Calculated properties

rev-vdW-DF2 predicts that the band of the symmetric C-H stretch of CH3 bonded to N (the lower in wavenumber of 2 such; 2 modes per cell) at the reacting site after the step Ge-H* + Hf(NEtMe)4 → Ge-Hf(NEtMe)3* + HNEtMe on H/Ge(100)-(2×1) at 1 ML coverage (one H on each dimerized Ge) (supercell cross-section 1.3 nm²) (remark: not checked against measurements; the product may have lower forms) has an infrared intensity (per cell, field normal to the surface) of 4.9 km/mol.
r²SCAN+rVV10 gives the band of the Si-O stretch of OH bonded to Si (mixed with the motion of the slab's own bonds; one mode per cell) at the reacting site after the step O-H* + SiMe3Cl → O-SiMe2Cl* + CH4 on low-cristobalite SiO2(101) (single-silanol coverage: 4.9 nm⁻²) (supercell cross-section 1.6 nm²) (remark: not checked against measurements; the product may have lower forms) an infrared intensity (per cell, field normal to the surface) of 18 km/mol.
DFT (PBEsol) gives the band of the O-H stretch of OH bonded to Hf and Zn (one mode per cell) at the reacting site after the step O-H* + ZnEt2 → O-ZnEt* + C2H6 on hydroxylated m-HfO2(-111) with 2.3 terminal and 2.3 bridging OH groups per nm² (supercell cross-section 1.3 nm²) (remark: not checked against measurements; the product may have lower forms) an infrared intensity (per cell, field normal to the surface) of 4.9 km/mol.
DFT (PBEsol) gives the band of the Si-C stretch of CH2 bonded to C and Si (mixed with the skeletal bend at Si bonded to C, two Cl and Si; one mode per cell) at the reacting site after the step Si-H* + Si(nPr)Cl3 → Si-Si(nPr)Cl2* + HCl on Si(100)-(2×1), with one H on each dimer atom (1.2 nm² cell) (remark: not checked against measurements; the product may have lower forms) an infrared intensity (per cell, field normal to the surface) of 6.4 km/mol.
DFT (PBEsol) gives the band of the Ti-F stretch of F bonded to Ti (mixed with the motion of the slab's own bonds; one mode per cell) on fluorinated rutile TiO2(110), with 5.2 terminal F and 5.2 bridging F per nm² (1.1 nm² cell) (remark: not checked against measurements; one of several forms of this termination; rough, from few k-points) an infrared intensity (per cell, summed over both in-plane directions) of 19 km/mol.
rev-vdW-DF2 predicts that the band of the bend of OH bonded to two Ta (the higher in wavenumber of 2 such; one mode per cell) on amorphous Ta2O5 with 4.7 OH per nm² (1.3 nm² cell) (remark: not checked against measurements; one small patch, and a learned potential made the glass) has an infrared intensity (per cell, field normal to the surface) of 6.4 km/mol.
rev-vdW-DF2 predicts that the band of the wag of NH2 bonded to two Si (one mode per cell) at the reacting site after the step N-MoF5* + N2H4 → N-MoF4(NHNH2)* + HF (earlier: MoF6 binds at N-H and loses F as HF; one surface proton had also moved) on β-Si3N4(0001) covered with NH2 (6.0 nm⁻²) and NH (6.0 nm⁻²) (supercell cross-section 1.5 nm²) (remark: not checked against measurements; the product may have lower forms) has an infrared intensity (per cell, field normal to the surface) of 8.8 km/mol.
DFT (PBEsol) predicts that the band of the antisymmetric deformation of CH3 bonded to O (mixed with the antisymmetric deformation of CH3 bonded to C; 2 modes per cell) at the reacting site after the step O-H* + Hf(MeCp)2Me(OMe) → O-Hf(MeCp)2(OMe)* + CH4 on hydroxylated α-Al2O3(0001) slab bearing 15.3 bridging OH per square nanometer of surface (supercell cross-section 1.4 nm²) (remark: not checked against measurements; the product may have lower forms; rough, from few k-points) has an infrared intensity (per cell, summed over both in-plane directions) of 6.0 km/mol.
rev-vdW-DF2 predicts that the band of the antisymmetric C-H stretch of CH3 bonded to C (the higher in wavenumber of 2 such; one mode per cell) at the reacting site after the step EtSH → SEt* + H* (EtSH dissociates at a bond to H) on bare Cu(111) surface (supercell cross-section 0.9 nm²) (remark: not checked against measurements; the product may have lower forms) has an infrared intensity (per cell, field normal to the surface) of 2.0 km/mol.
r²SCAN+rVV10 gives the band of the bend of NH bonded to three Al (the higher in wavenumber of 2 such; 2 modes per cell) at the reacting site before the step N-H* + SiMe3(NMe2) → N-SiMe3* + HNMe2 on AlN(10-10) with all Al on-top sites singly occupied by NH2 and all N on-top sites by H (supercell cross-section 0.9 nm²) (remark: not checked against measurements) an infrared intensity (per cell, field normal to the surface) of 0.0 km/mol.
DFT (PBEsol) predicts that the band of the bend of OH bonded to three Zn (the lower in wavenumber of 2 such; one mode per cell) at the reacting site before the step O-H* + MoO2Cl2 → O-MoO2Cl* + HCl on hydroxylated w-ZnO(0001) with a bridging OH density of 5.6 nm⁻² (supercell cross-section 1.1 nm²) (remark: not checked against measurements; the slab has an unscreened polarization field; less sure, as it couples to atoms that were held; rough, from few k-points) has an infrared intensity (per cell, summed over both in-plane directions) of 400 km/mol.
r²SCAN+rVV10 predicts that the band of the Ge-H stretch of GeH bonded to three Si (one mode per cell) on Si0.5Ge0.5(100), with OH on each dimer's Si and H on its Ge, on alternate sides of the row (1.2 nm² cell) (remark: not checked against measurements; this method's intensities are noisy on Si and Ge, and weak ones by twofold or more; one random arrangement of the alloy) has an infrared intensity (per cell, field normal to the surface) of 19 km/mol.
r²SCAN+rVV10 predicts that the band of the C-H stretch of CH bonded to three C (4 modes per cell) at the reacting site after the step C-H* + MoO2Cl2 → C-MoO2Cl* + HCl on hydrogen-terminated diamond (111) surface with one H on each surface C (supercell cross-section 0.9 nm²) (remark: not checked against measurements; the product may have lower forms) has an infrared intensity (per cell, field normal to the surface) of 7.5 km/mol.